Computed values

At the r2SCAN+rVV10//rev-vdW-DF2 level, Mo(CO)6 adsorbed on Si-terminated tetragonal MoSi2(112) precovered with 4.8 I per nm² (1.65 nm² cell) (remark: the same calculation in rev-vdW-DF2 missed its lab check on clean surfaces; an adsorbed state may be short-lived; it binds differently on the clean surface) shows an adsorption energy relative to that on the clean surface (positive = destabilized) of 0.05 eV. According to r2SCAN+rVV10//rev-vdW-DF2, CH$_3$OH/Ir(111) precovered with hfac at a density of 1.9 nm⁻² (1.61 nm² cell, hfac: hexafluoroacetylacetonate) (remark: the same calculation in rev-vdW-DF2 missed its lab check on clean surfaces; the clean surface's cell may differ in width) has an adsorption energy relative to that on the clean surface (positive = destabilized) of -0.33 eV. According to optB88-vdW//rev-vdW-DF2, (CH$_3$)$_3$CNH$_2$ on Ru(0001) precovered with C10H14 (p-cymene) at 0.6 per nm² (1.59 nm² cell, cymene: p-cymene) (remark: the same calculation in rev-vdW-DF2 missed its lab check on clean surfaces; the clean surface's cell may differ in width) has an adsorption energy relative to that on the clean surface (positive = destabilized) of 0.11 eV. At the RPBE//rev-vdW-DF2 level, SiHCl$_3$ adsorbed at 3.4 acac nm⁻² precoverage on the Si-terminated CoSi$_2$(111) surface (1.49 nm² cell, acac: acetylacetonate) (remark: the same calculation in rev-vdW-DF2 missed its lab check on clean surfaces; the layer rearranges into a lower form than its reference; the layer has a lower arrangement that the search missed; the clean surface's cell may differ in width) shows an adsorption energy relative to that on the clean surface (positive = destabilized) of -0.02 eV. At the r2SCAN+rVV10//rev-vdW-DF2 level, Mo(CH$_2$CHCHCH$_2$)$_3$ on the (110) surface of molybdenum precovered with 1.7 CH$_2$CHCHCH$_2$ species per nm² (cell cross-section 1.75 nm^2) (remark: the same calculation in rev-vdW-DF2 missed its lab check on clean surfaces; an adsorbed state may be short-lived) shows an adsorption energy relative to that on the clean surface (positive = destabilized) of 3.00 eV. At the r2SCAN+rVV10//rev-vdW-DF2 level, adsorbed C$_2$H$_5$ on Me-amd-precovered (2.5 nm⁻²) Rh(111) (1.57 nm² cell, Me-amd: N,N'-dimethylacetamidinate) (remark: the same calculation in rev-vdW-DF2 missed its lab check on clean surfaces; the slab's lower magnetic state isn't used; the clean surface's cell may differ in width) shows an adsorption energy relative to that on the clean surface (positive = destabilized) of 0.04 eV. According to optB88-vdW//rev-vdW-DF2, Al(CH$_3$)$_3$/θ-CuAl$_2$(001) (Al termination, I precoverage 6.8 nm⁻²) (cell cross-section 1.46 nm^2) (remark: the same calculation in rev-vdW-DF2 missed its lab check on clean surfaces; the surface itself rearranges; it binds differently on the clean surface) has an adsorption energy relative to that on the clean surface (positive = destabilized) of 0.41 eV. According to rev-vdW-DF2, Si3H8 adsorbed on Si-terminated C54-TiSi2(111) precovered with 3.7 N(CH3)2 per nm² (1.36 nm² cell) (remark: this method missed its lab check on clean surfaces; an adsorbed state may be short-lived; it may split as it lands; it binds differently on the clean surface) has an adsorption energy relative to that on the clean surface (positive = destabilized) of 0.38 eV.